{"formula": "subsurface O interstitial in NiSi(111) (Ni/Si termination)", "case": "axes b < a < c, 1.3 O atoms/nm², most stable site up to 2.15 Å deep", "xc": "rev-vdW-DF2", "remark": "a host atom moved far off its site; metastable, as a structure with a displaced host atom lies over 1 eV lower", "O vibrational frequency (lowest of three modes, frozen lattice) [cm-1]": 395, "second lowest of the three O normal-mode frequencies in a rigid host [cm-1]": 438, "highest of the three vibrational frequencies of O (host atoms fixed) [cm-1]": 546}
{"formula": "subsurface interstitial O under the Si-terminated CoSi2(111) surface", "case": "the most weakly bound atom of an adsorbed layer of 4.0 O atoms/nm² (2 per cell), with the others left on the surface, most stable site 2.58 to 5.16 Å deep", "xc": "rev-vdW-DF2", "remark": "a whole plane shifted sideways, so it may depend on the slab's size", "O vibrational frequency (lowest of three modes, frozen lattice) [cm-1]": 240, "second lowest of the three O normal-mode frequencies in a rigid host [cm-1]": 643, "highest of the three vibrational frequencies of O (host atoms fixed) [cm-1]": 707}